DFT results

DD-PBE0 on r2SCAN geometries predicts that interstitial Cu in amorphous CaMgSi₂O₆ (q = +1 e, Fermi level in mid-gap, arithmetic mean over the global-minimum sites of the cells) (remark: not checked against measurements; a learned potential made the glass) has a formation energy with μ_Cu set to the energy of an isolated Cu atom of -2.67 eV.
ωB97X-D3(BJ) gives gaseous RuH2(PF3)4⁻ (doublet, anion of: dihydridotetrakis(trifluorophosphine)ruthenium) a q_Hirshfeld(Ru) of -0.05 e, a Hirshfeld charge on each H atom of -0.09 e, a least positive Hirshfeld charge on one trifluorophosphine ligand of -0.48 e, a most positive Hirshfeld charge on one trifluorophosphine ligand of -0.09 e, a Hirshfeld spin population on the Ru atom of 0.09 and a Hirshfeld spin population per H atom of 0.00.
rev-vdW-DF2//r2SCAN+rVV10 predicts that the reaction Ba* + 2 F* + 2 PEt3(g) → Ba vacancy + BaF2(PEt3)2(g) at a top Ba atom (originally bonded to 7 F) on BaF₂(111) surface (surface unit cell of 1.48 nm²) (remark: not checked against measurements) has an overall reaction energy per removed atom of 4.32 eV.
r2SCAN+rVV10 with HSE06 band edges gives Y on Sb's site in rhombohedral Sb2Te3 (R-3m) (remark: this method missed its lab check) a stable dopant charge state q (the only one) of 0.00 e.